First-principles data

Crystal, Space group, Case, Functional, Remark, Result
PdAg8, I4/mmm, "(100) face, 8.6 Å slab", HSE, -, average DOS within approximately ±0.2 eV of the Fermi level 0.270 states/eV per atom
PtB, P-3m1, "(10-10) face, 10.6 Å slab", MS-B86bl, -, average DOS within approximately ±0.2 eV of the Fermi level 0.248 states/eV per atom
AuZnGe, F-43m, "(110) face, 8.6 Å slab", HSE, doubtful, average DOS within approximately ±0.2 eV of the Fermi level 0.353 states/eV per atom
Ti2InN, P63/mmc, "(10-10) surface, 13.2 Å film", DFT-LDA, -, average DOS within approximately ±0.2 eV of the Fermi level 0.835 states/eV per atom
Zr2TiIr2In3, Amm2, "(010) face, 19.3 Å slab", MS-B86bl, -, average DOS within approximately ±0.2 eV of the Fermi level 0.544 states/eV per atom
Y6FeSn2, P-62m, "(10-10) face, 7.0 Å slab", HSE, -, average DOS within approximately ±0.2 eV of the Fermi level 0.457 states/eV per atom; spin polarization P close to the Fermi level 11.05 %; largest atomic spin magnetic moment 2.872 μ_B
FeSn4, P4/mcc, "(101) surface, 8.5 Å film", HSE, -, average DOS within approximately ±0.2 eV of the Fermi level 0.251 states/eV per atom; spin polarization P close to the Fermi level 15.46 %; largest atomic spin magnetic moment 2.690 μ_B
Y2Hf2N3, C2/m, "(010) face, 8.4 Å slab", GGA-PBEsol, -, average DOS within approximately ±0.2 eV of the Fermi level 0.453 states/eV per atom
HfCoSi2, Cmcm, "(001) face, 13.6 Å slab", GGA-PBEsol, -, average DOS within approximately ±0.2 eV of the Fermi level 0.493 states/eV per atom
Ru5Rh, R32, -, vdW-DF-C09, -, average DOS within approximately ±0.2 eV of the Fermi level 0.897 states/eV per atom
Zr2Ni2Sn, P42/mnm, "(100) surface, 10.5 Å film", SOGGA, -, average DOS within approximately ±0.2 eV of the Fermi level 0.760 states/eV per atom
HfSbTe4, C2/m, "2D slab, 1L", r2SCAN+rVV10, -, average DOS within approximately ±0.2 eV of the Fermi level 0.371 states/eV per atom